DFT results

optB88-vdW//rev-vdW-DF2 run on reaction Ru(CH2CHCHCH2)(PhEt)* → Ru(cyclo[C(CHCH3)CHCHCHCHCH])(CH2CHCHCH2)* + H* on Ru(0001) precovered with 7.5 O per nm², 1.59 nm² cell, PhEt: ethylbenzene (remark: the same calculation in rev-vdW-DF2 missed its lab check on clean surfaces' barriers) finished: transition-state level on the energy profile, with the gas-phase reactant as zero = -2.00 eV, ΔΔE_TS (covered − clean, each vs. gas phase) = 0.74 eV
r2SCAN+rVV10//rev-vdW-DF2 run on the reaction Rh(MeCp)(chd)* → Rh(MeCp)* + chd* on Rh(100), chd: 1,3-cyclohexadiene (remark: the same calculation in rev-vdW-DF2 missed its lab check; the path may rise further; only an estimate, as no saddle converged) finished: transition-state level on the energy profile, with the gas-phase reactant as zero = -1.73 eV
rev-vdW-DF2 run on reaction SiH3CH3* → SiH2CH3* + H* on Si-terminated MnP-type RhSi(011) (axes b < a < c) precovered with 4.4 PF3 per nm², A = 1.58 nm² (remark: this method missed its lab check on clean surfaces' barriers; any barrier to entering the layer is left out) finished: transition-state level on the energy profile, with the gas-phase reactant as zero = -0.20 eV
optB88-vdW//rev-vdW-DF2 run on scission of surface-bound Mo(C₆H₆)₂ into surface-bound Mo(C₆H₆) and C₆H₆ on Mo(110) predosed with O to 4.6 atoms/nm², A = 1.75 nm² (remark: the same calculation in rev-vdW-DF2 missed its lab check on clean surfaces' barriers; the path may rise further; any barrier to entering the layer is left out; only an estimate, as no saddle converged) finished: transition-state level on the energy profile, with the gas-phase reactant as zero = -0.97 eV
r2SCAN+rVV10//rev-vdW-DF2 run on reaction NiCp2* → Ni(Cp)* + (Cp)* on Ni/Si-terminated NiSi(111) precovered with 5.2 Cl per nm², A = 1.54 nm² (remark: the same calculation in rev-vdW-DF2 missed its lab check on clean surfaces' barriers; the layer rearranges into a higher form than its reference, and a lower one may exist; the search may have missed a lower arrangement of the layer; any barrier to entering the layer is left out; DFT didn't follow the whole path) finished: transition-state level on the energy profile, with the gas-phase reactant as zero = 0.58 eV
rev-vdW-DF2 run on bond-breaking step CH₃CH(CH₃)OH* → CH₃CH(CH₃)O* + hydrogen adatom on iridium (111) with a preadsorbed CH₂CHCH₂ density of 2.9 nm⁻², A = 1.03 nm² (remark: this method missed its lab check on clean surfaces' barriers; any barrier to entering the layer is left out) finished: transition-state level on the energy profile, with the gas-phase reactant as zero = -0.05 eV
r2SCAN+rVV10//rev-vdW-DF2 run on HF* → F* + H* elementary step on the (112) facet of tetragonal MoSi₂ (Si termination, 16.9 F/nm² precoverage), A = 1.24 nm² (remark: the same calculation in rev-vdW-DF2 missed its lab check on clean surfaces' barriers; the layer has a lower arrangement that the search missed; the barrier may be too high, as the path starts above the reactants' lowest state; the surface itself rearranges; the layer rearranges into a higher form than its reference, and a lower one may exist; may include a further rebuilding of the surface) finished: transition-state level on the energy profile, with the gas-phase reactant as zero = 0.62 eV, ΔΔE_TS (covered − clean, each vs. gas phase) = 0.58 eV
rev-vdW-DF2 run on Al(CH₃)₂Cl* → Al(CH₃)₂* + Cl* over Al-terminated Al₃Ta(110) in the presence of 8.6 CH₃O per nm², A = 1.4 nm² (remark: this method missed its lab check on clean surfaces' barriers; the layer has a lower arrangement that the search missed; the saddle has no imaginary mode on a rigid slab; the surface itself rearranges; the layer rearranges into a higher form than its reference, and a lower one may exist) finished: transition-state level on the energy profile, with the gas-phase reactant as zero = 1.56 eV
RPBE//rev-vdW-DF2 run on Si₃H₈* → SiH₃SiHSiH₃* + H* on the Ni-terminated (100) surface of δ-Ni₂Si (b < a < c setting) with 2.9 CH₂CHCH₂/nm² preadsorbed, A = 1.05 nm² (remark: the layer rearranges into a higher form than its reference, and a lower one may exist) finished: transition-state level on the energy profile, with the gas-phase reactant as zero = -0.03 eV, ΔΔE_TS (covered − clean, each vs. gas phase) = 1.90 eV
optB88-vdW//rev-vdW-DF2 run on elementary step HCl* → Cl* + H* over the silicon-terminated (112) facet of tetragonal WSi₂ with nitrogen preadsorbed at 7.2 atoms nm⁻², A = 1.24 nm² (remark: the same calculation in rev-vdW-DF2 missed its lab check on clean surfaces' barriers; the saddle has no imaginary mode on a rigid slab; the surface itself rearranges; any barrier to entering the layer is left out) finished: transition-state level on the energy profile, with the gas-phase reactant as zero = -0.24 eV
optB88-vdW//rev-vdW-DF2 run on the reaction AlH3(N(CH3)3)* → AlH3* + N(CH3)3* on Al-terminated Al3Ti(110) precovered with 7.1 CH3 per nm², 1.4 nm² cell (remark: the same calculation in rev-vdW-DF2 missed its lab check on clean surfaces' barriers; the layer has a lower arrangement that the search missed; the search may have missed a lower arrangement of the layer; the layer is metastable) finished: transition-state level on the energy profile, with the gas-phase reactant as zero = -0.62 eV, ΔΔE_TS (covered − clean, each vs. gas phase) = 0.23 eV
r2SCAN+rVV10//rev-vdW-DF2 run on reaction Si2H6* → 2 SiH3* on Co/Si-terminated CoSi(100) precovered with 0.6 iPr-dad per nm², 1.56 nm² cell, iPr-dad: 1,4-diisopropyl-1,4-diazabutadiene (remark: the same calculation in rev-vdW-DF2 missed its lab check on clean surfaces' barriers; the slab's lower magnetic state isn't used) finished: transition-state level on the energy profile, with the gas-phase reactant as zero = -1.86 eV
rev-vdW-DF2 run on the reaction SiH3CH3* → CH3* + SiH3* on Si-terminated TaSi2(10-12) precovered with 3.9 N(CH3)2 per nm², 1.53 nm² cell (remark: this method missed its lab check on clean surfaces' barriers; the layer rearranges into a higher form than its reference, and a lower one may exist; only an estimate, as no saddle converged) finished: transition-state level on the energy profile, with the gas-phase reactant as zero = 2.05 eV
r2SCAN+rVV10//rev-vdW-DF2 run on reaction NiCp(NO)* → Ni(Cp)* + NO* on Al/Ni-terminated NiAl(110) precovered with 10.7 H per nm², A = 0.94 nm² (remark: the same calculation in rev-vdW-DF2 missed its lab check on clean surfaces' barriers; the barrier may be too high, as the path starts above the reactants' lowest state; the layer rearranges into a higher form than its reference, and a lower one may exist) finished: transition-state level on the energy profile, with the gas-phase reactant as zero = -1.24 eV, ΔΔE_TS (covered − clean, each vs. gas phase) = 0.63 eV
r2SCAN+rVV10//rev-vdW-DF2 run on Ru(CO)₄* → Ru(CO)₃* + CO* on Al-terminated RuAl(100) with 7.4 CO nm⁻² preadsorbed, A = 1.07 nm² (remark: the same calculation in rev-vdW-DF2 missed its lab check on clean surfaces' barriers) finished: transition-state level on the energy profile, with the gas-phase reactant as zero = -2.66 eV, ΔΔE_TS (covered − clean, each vs. gas phase) = 0.48 eV
r2SCAN+rVV10//rev-vdW-DF2 run on TiCl₄(ads) → TiCl₃(ads) + Cl(ads) on TiSi₂(111) (C54 phase, Si termination, I precoverage 5.9 nm⁻²), A = 1.36 nm² (remark: the same calculation in rev-vdW-DF2 missed its lab check on clean surfaces' barriers; the layer has a lower arrangement that the search missed; any barrier to entering the layer is left out; only an estimate, as no saddle converged) finished: transition-state level on the energy profile, with the gas-phase reactant as zero = 0.10 eV
optB88-vdW//rev-vdW-DF2 run on decomposition of Si₂Cl₆* to SiCl₂SiCl₃* + Cl* over silicon-terminated Mo₃Si(110) with preadsorbed fluorine (14.8 atoms/nm²), A = 1.35 nm² (remark: the same calculation in rev-vdW-DF2 missed its lab check on clean surfaces' barriers; the layer has a lower arrangement that the search missed; the surface itself rearranges; counts from the reactant's rearranged layer; the top may be too high, as its layer is in a higher form than the reactant's; may include a further rebuilding of the surface; a lower path may have been missed) finished: transition-state level on the energy profile, with the gas-phase reactant as zero = 1.87 eV
optB88-vdW//rev-vdW-DF2 run on reaction Cu(P(CH3)3)(Cp)* → Cu(cyclo[CCHCHCHCH])(P(CH3)3)* + H* on Al-terminated θ-CuAl2(001) precovered with 2.7 CH3CH(CH2)CH3 per nm², A = 1.83 nm² (remark: the same calculation in rev-vdW-DF2 missed its lab check on clean surfaces' barriers; the barrier may be far too high, as the path may not begin at the reactant's lowest pose; the surface itself rearranges; the search may have missed a lower arrangement of the layer) finished: transition-state level on the energy profile, with the gas-phase reactant as zero = -1.19 eV, ΔΔE_TS (covered − clean, each vs. gas phase) = -0.34 eV
RPBE//rev-vdW-DF2 run on the reaction SiH3CH3* → CH3* + SiH3* on Co/Si-terminated CoSi2(110) (remark: it probably has a faster way to split; only an estimate, as no saddle converged) finished: transition-state level on the energy profile, with the gas-phase reactant as zero = 1.06 eV